Simulation summary

Randomly distributed substitutional O on N sites in ZrN in Fm-3m (2.9 per 100 lattice sites, or 6% of the N sites, atoms at rest, averaged over directions) was studied in r²SCAN + Kubo-Greenwood on PBEsol geometries (remark: not checked against measurements), where its residual resistivity equals 8.4 μΩ cm and its residual resistivity per defect concentration equals 2.9 μΩ cm per % of sites. Within r²SCAN + Kubo-Greenwood on PBEsol geometries, randomly placed interstitial O atoms in RuAl in Pm-3m (11.8 per 100 lattice sites, atoms at rest, averaged over directions) (remark: not checked against measurements; over 15% unsure, as the sampled cells differ) is found to have a residual resistivity of 180 μΩ cm and a residual resistivity per defect concentration of 15 μΩ cm per % of sites. Random vacancies on the Si sublattice of NiSi<sub>2</sub> in Fm-3m (5.8 per 100 lattice sites, or 9% of the Si sites, atoms at rest, averaged over directions) was studied in LDA + Kubo-Greenwood on PBEsol geometries (remark: not checked against measurements), where its residual resistivity equals 73.0 μΩ cm and its residual resistivity per defect concentration equals 13 μΩ cm per % of sites. Within r²SCAN + Kubo-Greenwood on PBEsol geometries, random vacancies on the Si sublattice of WSi<sub>2</sub> in I4/mmm (5.8 per 100 lattice sites, or 9% of the Si sites, atoms at rest, averaged over directions) (remark: not checked against measurements; the host has few or slow carriers, so it may be off severalfold) is found to have a residual resistivity of 160 μΩ cm and a residual resistivity per defect concentration of 27 μΩ cm per % of sites. Within r²SCAN + Kubo-Greenwood on PBEsol geometries, O atoms dispersed at random in the lattice interstices of TiSi<sub>2</sub> in Fddd (2.9 per 100 lattice sites, atoms at rest, averaged over directions) (remark: not checked against measurements; the interstitials may not be on their most stable site; another site could change it twofold or more) is found to have a residual resistivity of 55.0 μΩ cm and a residual resistivity per defect concentration of 19 μΩ cm per % of sites. Randomly distributed substitutional B on N sites in HfN in Fm-3m (2.9 per 100 lattice sites, or 6% of the N sites, atoms at rest, averaged over directions) was studied in PBEsol + Kubo-Greenwood (remark: not checked against measurements), where its residual resistivity equals 4.8 μΩ cm and its residual resistivity per defect concentration equals 1.7 μΩ cm per % of sites. Within r²SCAN + Kubo-Greenwood on PBEsol geometries, randomly placed O atoms on N sites in TiN in Fm-3m (12.0 per 100 lattice sites, or 24% of the N sites, atoms at rest, averaged over directions) (remark: not checked against measurements) is found to have a residual resistivity of 36.6 μΩ cm and a residual resistivity per defect concentration of 3.0 μΩ cm per % of sites. Within r²SCAN + Kubo-Greenwood on PBEsol geometries, randomly placed Si vacancies in CaSi in Cmcm (6.2 per 100 lattice sites, or 12% of the Si sites, atoms at rest, averaged over directions) (remark: not checked against measurements; the host has few or slow carriers, so it may be off severalfold) is found to have a residual resistivity of 298 μΩ cm and a residual resistivity per defect concentration of 48 μΩ cm per % of sites.